Calculated properties

With r2SCAN on HSE06 geometries, we obtain for C on Si's site next to Pt on Si's site in diamond cubic Si (Fd-3m) (charge -1, spin 1/2, about Cs symmetry, nucleus: Pt with 1 C at 2.19 Å and 3 Si at 2.34 to 2.40 Å, part of the defect and with the most spin) an integrated spin magnetization in the atom's Voronoi volume of 0.221 electrons.

With PBEsol on HSE06 geometries, we obtain for an O–C defect pair (O_i–C_i) in 4H-SiC (4H polytype, charge +1, spin 1/2, about Cs symmetry, nucleus: Si with 3 C at 1.72 to 1.79 Å and 1 O at 1.74 Å, 1.72 Å from the atom with the most spin) an integrated spin magnetization in the atom's Voronoi volume of 0.015 electrons.

With r2SCAN on HSE06 geometries, we obtain for interstitial Co in monoclinic HfO2 (P2_1/c) (charge +3, spin 1, about Ci symmetry, nucleus: Hf with 7 O at 2.02 to 2.22 Å and 1 Co at 2.59 Å, 2.59 Å from the atom with the most spin, mean of 2 alike) an integrated spin magnetization in the atom's Voronoi volume of -0.002 electrons.